Calculated properties

| crystal | symmetry | case | measured | functional | remark | heat of formation [eV/atom] |
|---|---|---|---|---|---|---|
| SnZnSe2 | R3m | sheet, 1 layer | - | PBE+D3(BJ) | - | -0.32 |
| TiMo₃CN₃ | P3m1, trigonal | - | - | PBE | - | -0.51 |
| HfZrCN | R3m, rhombohedral | - | - | PET-OMAD-S (machine-learned potential) | - | -1.54 |
| BaSrHfZrO₆ | F-43m, cubic | - | - | MACE-MPA-0 (machine-learned potential) | - | -3.44 |
| SnPtSe₄ | C2/m, monoclinic | 2D form, 1L | - | rSCAN | doubtful: it includes the strain energy of another functional's geometry | -0.43 |
| TiTa₂Co₉ | Cmmm, orthorhombic | - | - | PBEsol | doubtful: it includes the strain energy of another functional's geometry | -0.27 |
| ZnCd₂Hg₃S₃Te₃ | Cm, monoclinic | - | - | r2SCAN | - | -0.40 |
| Mn3FeCo4B4 | Amm2 | - | - | PET-OMat-S (machine-learned potential) | - | -0.31 |
| Sb4Se2STe3 | C2/m | - | - | SevenNet-l3i5 (machine-learned potential) | - | -0.18 |
| rhombohedral aluminum fluoride | - | - | formation enthalpy = -1510.4 kJ/mol (single crystal, 298.15 K, fluorine combustion calorimetry) | PET-MAD-S 1.6 (machine-learned potential) | - | -3.88 |
| CuIr₃ | Pm-3m, cubic | - | - | LDA | - | 0.24 |
| In₂Ga₄As₅P | Cm, monoclinic | - | - | LDA | doubtful: it includes the strain energy of another functional's geometry | -0.27 |
| Ni₄MnAl₃ | Im-3m, cubic | - | - | SevenNet-l3i5 (machine-learned potential) | not the ground state | -0.52 |
| IrBr3 | C2/m | sheet, 1 layer | - | PBE+D3(BJ) | - | -0.41 |
| Ca4GeN4 | P21/c | - | - | MACE-MPA-0 (machine-learned potential) | - | -0.86 |
| lead metaantimonate (PbSb₂O₆) | P-31m, trigonal | - | - | PBEsol | - | -1.52 |
| Li₂CuGe | F-43m, cubic | - | - | revPBE+D3(BJ) | doubtful: it includes the strain energy of another functional's geometry | -0.41 |
| TaMoN₂ | P-3m1, trigonal | - | - | PBE | doubtful: it includes the strain energy of another functional's geometry | -0.66 |
| Sr3MgSe4 | Pm-3m | - | - | PET-OMAD-S (machine-learned potential) | - | -1.78 |
| TiMoWSnS8 | P-1 | - | - | r2SCAN | - | -0.78 |
| CaCd2P2 | P-3m1 | - | - | SevenNet-l3i5 (machine-learned potential) | - | -0.58 |
| CoNiSi₄ | R-3m, rhombohedral | - | - | PBEsol | - | -0.56 |
| PbSn₂SSe₂ | P-3m1, trigonal | - | - | PBE | - | -0.53 |
| sodium peroxide (NaO) | P-62m, hexagonal | - | formation enthalpy = -513.2 kJ/mol for Na2O2 (hexagonal, 298 K) | PBE+D3(BJ) | doubtful: it includes the strain energy of another functional's geometry | -1.15 |
| NaBiSe₂ | Fd-3m, cubic | - | - | MACE-MPA-0 (machine-learned potential) | - | -0.75 |
| HfNbC2 | P4/mmm | - | - | MACE-MPA-0 (machine-learned potential) | - | -0.80 |
| Ge₅C₃ | Cm, monoclinic | - | - | rev-vdW-DF2 | doubtful: it includes the strain energy of another functional's geometry | 0.65 |
| GdGa₃O₆ | R3, rhombohedral | - | - | MACE-MPA-0+D3(BJ) (machine-learned potential) | - | -2.43 |
| Mo2Co | I4/mcm | - | - | PET-OMat-S (machine-learned potential) | - | 0.00 |
| Ca₂SbBr | P-6m2, hexagonal | - | - | PBEsol | - | -1.32 |
| Cs4MnCoS4 | I222 | - | - | MACE-MPA-0 (machine-learned potential) | - | -0.89 |
| Li2TaNbO6 | C2 | - | - | PW91 | doubtful: it includes the strain energy of another functional's geometry | -2.66 |